At the RPBE//r2SCAN+rVV10 level, the etch step (*N)2Si(OH)2 + H2O(g) + H2O(g) → (*N)Si(OH)3 + *NH + H2O(g) (H2O breaking the Si-N back bond, with a second H2O as the proton's relay; once the site has reacted with 1 H2O; the site also has a dative bond to *NH2) on (0001) surface of β-Si3N4 terminated by OH (6.0 nm⁻²) and NH (6.0 nm⁻²) (1.50 nm² supercell) (remark: not checked against measurements; other bonds change too; the surface is metastable, as it has a lower form) shows a reaction energy ΔE at the most favourable site found (isolated reactants to isolated products) of -1.88 eV.
At the r2SCAN+rVV10 level, the ligand transfer F* + TiCl4 → Cl* + TiFCl3, which hands Cl to a top In atom (originally bonded to 6 F; already with 2 Cl in place of as many F) on (01-12) InF3 (surface unit cell of 1.17 nm²) (remark: the ligand ends on another atom) shows a Cl···In distance in the product between the atoms meant to bond of 4.50 angstrom.
According to r2SCAN, an O atom (bonded to 1 Ga and 2 Zn; 2.92 Å from the defect) at interstitial H (charge +1; as a hydroxyl; nearest metals Zn at 2.4 Å, Zn at 2.5 Å, Zn at 2.5 Å, Ga at 3.0 Å and Zn at 3.0 Å) in non-crystalline Ga-Zn oxide of metal composition Ga:Zn = 1:1 (remark: not checked against measurements; a learned potential made the glass; without the cell's charged background, about 0.2 eV higher per unit of positive charge; with the core hole its sign may differ) has an O 1s binding energy shift in the initial-state approximation, relative to the O mean in the pristine film of -0.87 eV and an initial-state O 1s core-level binding energy shift relative to the same atom in the defect-free structure of 0.08 eV.
At the HSE06 on r2SCAN geometries level, an In atom (neighbours O at 2.08, 2.15, 2.19, 2.42 and 2.61 Å; H at 1.75 Å; nearest metal Ga at 2.99 Å; 1.75 Å from the defect) at interstitial H (charge -1; as H on metal; nearest metals In at 1.7 Å, Ga at 1.8 Å, Ga at 2.5 Å, Zn at 3.1 Å and Ga at 3.4 Å) in amorphous 1:2:1 indium-gallium-zinc oxide (remark: such values missed their lab check, which had only other elements; a learned potential made the glass; usually not the lowest form at this charge; includes a lasting rearrangement of the glass) shows a C_Q (e²qQ/h) of ¹¹⁵In of -433 MHz and an EFG asymmetry parameter η of 0.77.
At the harmonic transition-state theory on rev-vdW-DF2 level, the reaction O3* → O2* + O* on Ru(10-15) precovered with 0.6 p-cymene per nm² (1.69 nm² cell, cymene: p-cymene) (remark: this method missed its lab check on clean surfaces' barriers; an adsorbed state may be short-lived; it may split as it lands; the search may have missed a lower arrangement of the layer; no saddle, as the path falls straight to the products; may be too fast, as any rise to the separated fragments isn't counted; a reactant or product has no intact minimum) shows a log10(k_rev/s⁻¹) at 300 °C, per site at unit coverages of -18.9.
According to PBEsol ΔSCF on HSE06 geometries, a Hf atom (bonded to 5 O at 1.94 to 2.35 Å; 1.9 Å from the defect's centre; 1.3 Å into the monoclinic HfO2 from the interface) at an O vacancy (charge -1; spin moment 1 μB; 2.5 Å into the monoclinic HfO2 from the interface) in a stack of monoclinic HfO2(001) on amorphous SiO2 (remark: atoms' shifts narrowly missed their lab check; one small model of the interface; the frozen core made Hf's shifts 21% too large in test molecules) has a Hf 4f initial-state shift referenced to the same atom without the defect of -0.74 eV and a ΔE_B^final(Hf 4f), screening term only, vs. the same atom without the defect of -0.74 eV.
According to r2SCAN on an unrelaxed geometry taken from a crystal, gaseous Fe3(CO)9Te2 (from the crystal with space group P-1, Z = 2 per primitive cell) has an energy of S = 7 above S = 0 of 1610 kJ/mol.
According to r2SCAN, carbon in an interstitial position in MoN (Pnma) (energetically preferred kick-out site, C on the N site with the N atom pushed off-lattice, C coordinated by 6 Mo) has a lowest of the three local vibrational mode energies of C (host atoms fixed) of 67 meV, a second-lowest of the three local vibrational mode energies of C (host atoms fixed) of 75 meV and a highest of the three localised-mode energies of carbon (frozen host) of 86 meV.
At the r2SCAN+rVV10 level, the band of the Si-O stretch of OH bonded to Si (mixed with the bend of OH bonded to Si; the higher in wavenumber of 2 such; one mode per cell) at the reacting site before the step O-H* + O-Ru(C5H5)* → (O)2Ru* + CpH (earlier: RuCp2 binds at O-H and loses Cp as CpH) on amorphous SiO2 surface with 4.1 OH groups per nm² (1.5 nm² supercell) (remark: one small patch, and a learned potential made the glass) shows a mean bond distance of the stretching bonds of 1.595 angstrom, an axial component of the bond's Cartesian interatomic force constant of 31.5 eV/Å² and an assigned motion's contribution to the vibrational band of 48 %.
According to r2SCAN+rVV10, the reaction O-H* + P(NMe2)3 → O-P(NMe2)2* + HNMe2 (first ligand exchange) on hydroxylated α-Al2O3(0001) slab carrying 15.3 bridging OH groups per square nanometre (1.37 nm² surface cell) has a P–O interatomic distance for the new bond in the product structure of 1.62 angstrom.
According to r2SCAN + one-dimensional multiphonon theory with HSE06 coupling, N on O's site in rutile GeO2 (P42/mnm) (net spin 1 μB at charge +2 and 0 μB at charge +1, in a metastable form at charge +2) (remark: one charge is never the lowest (negative U); one charge would lose its carrier to a band; other routes probably dominate; such values missed their lab check badly, and real capture can be far faster) has a direct non-radiative multiphonon capture cross-section for electrons at room temperature, defect initially in charge state +2 of 6.2e-16 cm².
At the HSE06 level, F on O's site next to Zr on Y's site in cubic Y2O3 (Ia-3) (charge -1, spin 1/2, on the Y site with 6 O at a mean 2.28 Å, about C1 symmetry, nucleus: Zr with 5 O at 2.07 to 2.44 Å, part of the defect, 3.94 Å from the atom with the most spin) (remark: hardly checked against measurements for such a metal; the isotropic part is numerically unsure by about 3 MHz; the isotropic part lacks core polarization) shows an a_iso(⁹¹Zr) of -0.44 MHz.
According to optB88-vdW//rev-vdW-DF2, SiH3N(CH3)2(ads) → SiH2N(CH3)2(ads) + H(ads) on iPr-dad-precovered (0.6 nm⁻²) Ni/Si-terminated NiSi(111) (1.54 nm² cell, iPr-dad: 1,4-diisopropyl-1,4-diazabutadiene) (remark: the same calculation in rev-vdW-DF2 missed its lab check on clean surfaces' barriers) has a transition-state energy referenced to the vapor-phase reactant of -1.12 eV.
According to r2SCAN+rVV10, FE Hf0.5Zr0.5O2(111) (Pca2_1) between (111)-oriented platinum plates with no voltage across them (6 cation planes thick, ordered alloy, fcc Pt strained to fit the film, abrupt single-domain model, polarization counted from cubic fluorite, with Si in place of all the outermost cations at its top interface, polarized away from the top interface, at the interface that the polarization points toward) (remark: not checked against measurements; an electrode reconstructed; the film became distorted at an interface) has a Hf(film)–Pt(electrode) contacts per unit interface area of 13.3 per nm², a minimum Hf(film)–Pt(electrode) interatomic distance d_min of 2.93 angstrom and a mean contact distance between the film's hafnium and the electrode's platinum atoms of 3.33 angstrom.
According to r2SCAN on HSE06 geometries, an yttrium substitutional on hafnium in polar orthorhombic HfO2 (Pca21) (charge +1, spin 1, about C1 symmetry, nucleus: O with 3 Hf at 2.07 to 2.18 Å, 6.69 Å from the atom with the most spin) (remark: a lower, rearranged state exists; the defect's images may have set the spin's place; the electron may be partly the host's own; in a test radical the isotropic part was over 25% off the all-electron value) has an a_iso(¹⁷O) of -4.87 MHz and an A_dip(¹⁷O) (A∥ = A_iso + 2A_dip) of -4.84 MHz.
At the PBEsol at r2SCAN's lattice level, a silicon–zinc defect pair (Si_Ga–Zn_Ga) in beta-Ga2O3 (C2/m) (charge +1, at a 4-fold site of Ga, C1 symmetry, local vibrational mode: the 3rd highest of 4, mainly a stretch of O-Si) (remark: its lab check passed, but had no case like this) shows a harmonic vibrational frequency of 831 cm^-1.
At the HISS level, interstitial H near the β-Ga2O3(-201)/a-Al2O3 interface (site in a-Al2O3 at 4.2 Å from interface no. 2, bound to 1 O in the +1 state and to 2 Al in the -1 state) (remark: one site in one model; one charge is only metastable; its depth differs with its charge; the same calculation in HSE06 missed its lab check) shows a defect transition energy (+1/-1) measured upward from the top of the β-Ga2O3 valence band of 5.69 eV.
According to ωB97M-V//r2SCAN+rVV10, the reaction Ge-H* + MgCp2 → Ge-C5H5* + MgH(C5H5) (ligand's swap with surface hydrogen) on H-saturated Ge(100)-(2×1) dimer surface, one H per dimer atom (surface cell area 1.28 nm²) (remark: not checked against measurements; no saddle was found) has an E_a (relative to the adsorbed state) of 1.82 eV and an E_a,overall incl. desorption (largest energy increase from any state to a later one) of 1.82 eV.
At the HSE06 on r2SCAN geometries level, an H atom (neighbours In at 1.88 Å (which has 4 O), In at 1.97 Å (4 O); nearest O at 2.73 and 2.85 Å) at an O vacancy holding one H (charge 0; as H on metal; the missing O was bonded to 3 In; nearest metals In at 2.3 Å, In at 2.3 Å, In at 3.0 Å, Zn at 3.2 Å and Ga at 3.2 Å) in reduced-density amorphous InGaZnO4 (ρ = 4.75 g cm⁻³) (remark: a learned potential made the glass; this form is never the stable one in HSE06) shows a s-projected atomic spin population (PAW sphere) of 0.015 electrons.
At the PBEsol level, ZrO2 (polar orthorhombic, No. 29) doped with Ca and Nb on 6.25% and 12.5% of the cation sites respectively (zero external stress, one special quasi-random Zr26Nb4Ca2O64 cell, domain-wall-free switching with interchange of the spacer and polar layers) (remark: not checked against measurements) shows a polarization switching barrier of 38.0 meV per formula unit, an E_reversed − E_initial (dopants fixed in place) of 4.6 meV per formula unit and a ferroelectric polarization P_s along c, half of the total reversal 2P_s of 52.9 μC cm⁻².
At the PBEsol level, diffusion of the interstitial H along the coincidence interface of Si-terminated CoSi2(111) with Ta-terminated WC-type TaN(0001) (matched at 7:12 surface cells, rotated by 10.9°, TaN strained by -2.2% and -2.2%) (remark: the same calculation in r2SCAN missed its lab check; an idealized interface) shows a migration barrier along [-101] of 1.06 eV, a migration barrier along [1-21] of 1.06 eV, a lowest-direction migration energy relative to bulk of 0.76 eV and a migration barrier in the easiest direction minus the bulk's, plus the segregation energy of -0.39 eV.
At the ωB97X-D3(BJ) level, the gas-phase ligand exchange TaI5 + GeH4 → TaHI4 + GeH3I shows a ΔS_r(T = 298 K, P = 1 bar) of 30.5 J/(mol K) and a vibrational zero-point term in Δ_rH of 3.4 kJ/mol.
According to r2SCAN, GaAs (F-43m) with Mn on 3.12% of the Ga sites (6.9×10²⁰ cm⁻³) (periodic array of neutral dopants, at the undoped r2SCAN lattice, site symmetry -43m, no spin-orbit coupling) (remark: the same calculation in HSE06 missed its lab check; the Fermi level is uncertain) has a blue shift of the absorption edge of 0.144 eV.
At the r2SCAN on HSE06 geometries level, a platinum substitutional on zinc in wurtzite ZnO (charge -1, spin 1/2, about Cs symmetry, nucleus: Zn with 4 O at 1.95 to 2.02 Å, 3.73 Å from the atom with the most spin) shows a zinc-67 nuclear quadrupole coupling constant (NQCC) of 9.56 MHz and a spin-up minus spin-down electron count in the atom's Voronoi cell of 0.008 electrons.